Q: What does DFT (LDA) give for defect chalcopyrite Ga$_{2}$HgTe$_{4}$?
A: The reciprocal of the direction-averaged inverse hole effective mass is 0.144 m_0.